Simulation summary

r2SCAN run on CoNb4S8 (space group P63/mmc) finished: volume per atom = 17.9 Å³/atom